Calculated properties

Task: estimate the r2SCAN result for a Zn atom (bonded to 4 O; 2.92 Å from the defect) at an O vacancy with one H 4.0 Å away (charge -1; as H on metal; the missing O was bonded to 2 Ga and 2 Zn; the metals nearest to the vacant site are Ga at 1.3 Å, Zn at 1.8 Å, Zn at 2.1 Å, Zn at 3.2 Å and Zn at 3.4 Å) in amorphous Ga-Zn oxide (Ga:Zn = 1:1) (remark: such values missed their lab check; a learned potential made the glass; metals trap two of the electrons).
Answer: quadrupole coupling C_Q of ⁶⁷Zn -29.3 MHz and field-gradient asymmetry η 0.55

Task: estimate the r2SCAN result for a Zn atom (bonded to 4 O; 3.64 Å from the defect) at an O vacancy holding one H (charge -1; as H on metal; the missing O was bonded to 3 In; nearest metals In at 1.8 Å, In at 2.0 Å, In at 3.0 Å, In at 3.5 Å and Zn at 3.5 Å) in amorphous In-Zn oxide (In:Zn = 2:1) (remark: such values missed their lab check; a learned potential made the glass; it may ionize in a larger cell; metals trap two of the electrons, and in HSE06 such forms are almost never as stable as charge +1; includes a lasting rearrangement of the glass).
Answer: quadrupole coupling C_Q of ⁶⁷Zn 20.5 MHz and field-gradient asymmetry η 0.33

Q: What does r2SCAN give for a Zn atom (bonded to 4 O; 3.88 Å from the defect) at an O vacancy holding two H (charge 0; as two H on metals; the missing O was bonded to 1 Ga and 3 Zn; nearest metals Ga at 1.7 Å, Zn at 2.2 Å, Zn at 2.4 Å, Zn at 2.5 Å and Zn at 3.3 Å) in amorphous Ga-Zn-O with Ga:Zn = 1:2 (remark: such values missed their lab check; a learned potential made the glass; includes a lasting rearrangement of the glass; the sign means little, as η is near 1)?
A: The quadrupole coupling C_Q of ⁶⁷Zn is -17.1 MHz and the field-gradient asymmetry η is 0.95.

Q: What does r2SCAN give for a Zn atom (bonded to 4 O and 1 H; to 5 O without the defect; 1.70 Å from the defect) at an O vacancy holding one H (charge -1; as H on metal; the missing O was bonded to 4 Zn; nearest metals Zn at 1.7 Å, Zn at 1.8 Å, Zn at 1.9 Å, Zn at 2.1 Å and Zn at 3.2 Å) in amorphous In-Zn-O with In:Zn = 1:5 (remark: such values missed their lab check; a learned potential made the glass; it may ionize in a larger cell; metals trap two of the electrons, and in HSE06 such forms are almost never as stable as charge +1)?
A: The quadrupole coupling C_Q of ⁶⁷Zn is 9.4 MHz and the field-gradient asymmetry η is 0.69.

Q: What does r2SCAN with semicore states give for a Zn atom (bonded to 4 O at 1.95 to 2.18 Å) in amorphous In-Zn-O with In:Zn = 1:3 (no defects, quench #5) (remark: such values missed their lab check; a learned potential made the glass)?
A: The quadrupole coupling C_Q of ⁶⁷Zn is -26.1 MHz.

Task: estimate the LAK on r2SCAN geometries result for a Zn atom (bonded to 5 O at 2.00 to 2.48 Å) in a-In–Ga–Zn–O with cation ratio In:Ga:Zn = 5:1:3 (no defects, quench #6) (remark: such values missed their lab check; a learned potential made the glass).
Answer: quadrupole coupling C_Q of ⁶⁷Zn 9.9 MHz

Q: What does r2SCAN give for a Zn atom (bonded to 5 O; 3.20 Å from the defect) at an O vacancy with one H 2.2 Å away (charge -1; as H on metal; the missing O was bonded to 2 Ga and 1 Zn; the metals nearest to the vacant site are Ga at 1.6 Å, Zn at 1.7 Å, Ga at 2.7 Å, Zn at 3.1 Å and Zn at 3.2 Å) in a-In–Ga–Zn–O with cation ratio In:Ga:Zn = 1:1:2 (remark: such values missed their lab check; a learned potential made the glass; metals trap two of the electrons, and in HSE06 such forms are almost never as stable as charge +1; includes a lasting rearrangement of the glass; the sign means little, as η is near 1)?
A: The quadrupole coupling C_Q of ⁶⁷Zn is -30.0 MHz and the field-gradient asymmetry η is 0.98.

Task: estimate the r2SCAN with semicore states result for a Zn atom (bonded to 4 O at 1.96 to 2.13 Å) in a-In–Ga–Zn–O with cation ratio In:Ga:Zn = 1:2:1 (no defects, quench #8) (remark: such values missed their lab check; a learned potential made the glass).
Answer: quadrupole coupling C_Q of ⁶⁷Zn 42.5 MHz